Computed values

tetragonal BaTiO3 (space group P4mm) was studied in r2SCAN meta-GGA, where its D_calc equals 5.97 g/cc, its decomposition energy (negative if stable) equals -39 meV per atom and its E_coh equals 6.46 eV atom⁻¹. In experiments on it, the density is 6.02 g/cm³ (tetragonal, calculated from crystal structure).
A germanium atom occupying an actinium lattice site in Ac2HgS4 (space group No. 12) was studied in the study of a defect in HSE06 (with r²SCAN's lattice and size correction), where its defect acceptor ionization energy E_A − E_V calculated with HSE06 equals 1.46 eV, its HSE06 depth of the defect's deepest level from the nearer band edge equals 1.46 eV and its HSE06 germanium donor ionization energy equals 1.79 eV.
Within r²SCAN+U, RbNa2CrO4 (space group No. 121) is found to have a mean atomic volume of 15.5 Å3/atom.
Within r²SCAN+rVV10, Sc2Pt9Sb (space group No. 123) is found to have an elastic shear modulus of 81 GPa and a Young modulus of 217 GPa.
MgSnP2(103) surface (space group No. 122) was studied in r²SCAN+rVV10, where its surface energy equals 0.97 J/m².
Within r2SCAN meta-GGA, the hydrogen interstitial in Ti5TaC5 (space group No. 12) is found to have an interstitial hydrogen binding energy of 0.75 eV, a relaxation volume of one H interstitial of -0.1 Å3 and a Δμ_tot of the cell upon incorporation of a single H atom of 0.00 μB.
Within r²SCAN+rVV10, Bi4InTe7 (space group No. 164) is found to have a magnetic moment of 0.00 Bohr magnetons per atom.
Within r2SCAN meta-GGA, the (20-21) surface of Ti3GeN2 (space group P63/mmc) is found to have a surface energy of 1.68 J/m².
tetragonal Mo5Si3 was studied in DFT (PBEsol), where its formation energy equals -0.46 eV atom⁻¹. As measured, Mo5Si3 (I4/mcm) has a formation enthalpy of -280.3 kJ/mol, or -0.36318 eV/atom.
The carbon interstitial in orthorhombic Fe3B was studied in r2SCAN meta-GGA, where its interstitial carbon binding energy equals -1.53 eV, its relaxation volume of one C interstitial equals 4.9 Å3 and its Δμ_tot of the cell upon incorporation of a single C atom equals -1.33 μB.
Within DFT (PBEsol), CoNi3Si4 (space group No. 6) is found to have a bulk modulus K of 194 GPa.
Gd2ZrO5 (space group No. 62) was studied in r2SCAN meta-GGA, where its elastic shear modulus equals 62 GPa and its Young modulus equals 159 GPa.
Within HSE06 hybrid DFT, Bi2FeGaO6 (space group R3) is found to have a computed E_g of 3.42 eV.
Sc6GeTe5 (space group No. 12) was studied in r2SCAN meta-GGA, where its elongation of the equilibrium crystal shape equals 1.01, its flatness of the Wulff construction equals 1.009, its percentage of total facet area from the dominant form in the equilibrium morphology equals 63 %, its weighted surface energy γ̄ (Wulff shape) equals 0.48 J/m², its formation energy of a 5 nm nanoparticle equals -1.181 eV atom⁻¹ and its ECS sphericity equals 0.81.
Within r2SCAN meta-GGA, LiYZn17 (space group No. 160) is found to have an average energy of a set of vacancies of 0.68 eV.
Ti6PtSb(221) surface (space group No. 200) was studied in DFT (PBEsol), where its surface energy equals 2.16 J/m².
Within r2SCAN meta-GGA, BiB15Se16 (space group Cm) is found to have an electronic dielectric permittivity ε_el (r2SCAN meta-GGA) of 7.93.
BaAu2 (space group No. 191) was studied in r²SCAN+rVV10, where its bulk modulus K equals 55 GPa.
Si2BAs (space group No. 122) was studied in an optimally tuned hybrid with spin-orbit coupling, where its computed E_g equals 0.59 eV.
CaIn2S4 (space group Imma) was studied in r2SCAN meta-GGA, where its D_calc equals 3.90 g/cc, its decomposition energy (negative if stable) equals 45 meV per atom and its E_coh equals 3.88 eV atom⁻¹. In the lab, CaIn2S4 (spinel, Fd-3m) shows a density of 4.1 g/cm³.
Within DFT (PBEsol), a neutral missing nitrogen atom in Hf2CuN (space group No. 63) is found to have a change in net magnetic moment per vacancy of 0.00 μB.
The palladium interstitial in Fe3Al2Si3 (space group No. 2) was studied in the study of a defect (r²SCAN, against HSE06's band edges), where its defect formation energy at mid-gap under the most favorable growth conditions equals 3.52 eV and its midgap interstitial formation energy E_form relative to the elemental phase equals 1.90 eV.
Ag2CdSiTeS3 (space group Cm) was studied in r²SCAN+rVV10, where its formation energy equals -0.44 eV atom⁻¹.
AgZnPO4(0001) surface (space group No. 173) was studied in r2SCAN meta-GGA (remark: perhaps lowered by a distortion), where its surface energy equals 0.54 J/m².
YNiCu (space group Cmcm) was studied in r2SCAN meta-GGA, where its formation energy equals -0.29 eV atom⁻¹.
Within r2SCAN meta-GGA, NaNi3O5 (space group No. 11) is found to have a maximum local magnetic moment of 0.84 μB, a magnetization of 0.00 T and a lowest energy among non-FM spin configurations, referenced to FM of -19 meV per magnetic atom.
Within r²SCAN+rVV10, zinc-blende BePo is found to have an interband spacing to the next-higher band at the electron band edge of 0.91 eV, a minimum VB1–VB2 splitting over states near the VBM of 0.00 eV, a smallest principal effective mass of holes of 0.36 m_0, a hole effective mass in the heaviest direction of 0.36 m_0, an abs(E_v↑ − E_v↓) of 0.00 eV and an energy separation to the next band at the valence band maximum of 0.00 eV.
Within G0W0@r²SCAN, BiScTe3 (space group R3m) (start: r²SCAN) is found to have a smallest direct energy gap from single-shot GW with r²SCAN orbitals and eigenvalues of 1.49 eV and an E_g,dir − E_g (G0W0 on r2SCAN) of 0.01 eV.
Within r2SCAN meta-GGA, La2ScGe2 (space group No. 127) (spin-paired calculation) is found to have a D_calc of 5.93 g/cc, an E_coh of 4.80 eV atom⁻¹ and an electronic density of states at the Fermi level N(E_F) of 0.791 per eV per atom.
Within r2SCAN meta-GGA, Ho2Tl3 (space group No. 83) (remark: 4f levels left out) is found to have a computed E_g of 0.00 eV.
Mg2ZnTe3(010) surface (space group No. 9) was studied in the study of adsorption in HSE06+D4 (starting from r²SCAN's structures), where its E_ads of CO (HSE06+D4) equals -0.53 eV.
double perovskite Sr2YSbO6(111) surface was studied in r2SCAN meta-GGA, where its surface energy equals 1.34 J/m².